{"formula": "orthorhombic Ba2PN3", "sg": "Cmce", "xc": "r2SCAN meta-GGA", "average partial charge on barium by Bader partitioning [e]": 1.43, "average partial charge on phosphorus by Bader partitioning [e]": 3.39, "average partial charge on nitrogen by Bader partitioning [e]": -2.08}
{"formula": "C21H15BrO", "sg": "Cc", "xc": "r²SCAN+rVV10", "average partial charge on carbon by Bader partitioning [e]": 0.01, "average partial charge on hydrogen by Bader partitioning [e]": 0.07, "average partial charge on oxygen by Bader partitioning [e]": -1.19, "average partial charge on bromine by Bader partitioning [e]": -0.09}
{"formula": "monoclinic Pd3Zn8 intermetallic", "sg": "C2/m", "xc": "r2SCAN meta-GGA", "average partial charge on palladium by Bader partitioning [e]": -0.66, "average partial charge on zinc by Bader partitioning [e]": 0.25}
{"formula": "tetragonal La3TaPd12 intermetallic", "sg": "P4/mmm", "xc": "r2SCAN meta-GGA", "average partial charge on lanthanum by Bader partitioning [e]": 1.46, "average partial charge on tantalum by Bader partitioning [e]": 1.59, "average partial charge on palladium by Bader partitioning [e]": -0.50}
{"formula": "tetragonal tantalum aluminum phosphide Ta5AlP2", "sg": "I4/mcm", "xc": "r2SCAN meta-GGA", "average partial charge on tantalum by Bader partitioning [e]": 0.66, "average partial charge on aluminum by Bader partitioning [e]": -0.16, "average partial charge on phosphorus by Bader partitioning [e]": -1.57}
{"formula": "tetragonal Ca2MgZn4Ga3 intermetallic", "sg": "P-4m2", "xc": "r2SCAN meta-GGA", "average partial charge on calcium by Bader partitioning [e]": 1.39, "average partial charge on magnesium by Bader partitioning [e]": 1.45, "average partial charge on zinc by Bader partitioning [e]": -0.58, "average partial charge on gallium by Bader partitioning [e]": -0.64}
{"formula": "full-Heusler SnTiFe2", "xc": "r2SCAN meta-GGA", "average partial charge on iron by Bader partitioning [e]": -0.46, "average partial charge on titanium by Bader partitioning [e]": 1.21, "average partial charge on tin by Bader partitioning [e]": -0.29}
{"formula": "monoclinic Ag3In2Sn2 intermetallic", "sg": "C2/m", "xc": "r2SCAN meta-GGA", "average partial charge on silver by Bader partitioning [e]": -0.28, "average partial charge on indium by Bader partitioning [e]": 0.31, "average partial charge on tin by Bader partitioning [e]": 0.11}